Compound; Theory; First product's Hirshfeld charge on hafnium [e]; r_O–H (new bond in product 2) [Å]; Mayer bond index for the O-H bond formed in the second product; Charge on the oxygen centre in the second product by Hirshfeld partitioning [e]
gas-phase abstraction Hf(N(CH3)2)3Cp + OH → Hf(CH3NCH2)(N(CH3)2)2Cp + H2O; ωB97X-D3(BJ); 0.60; 0.96; 1.00; -0.33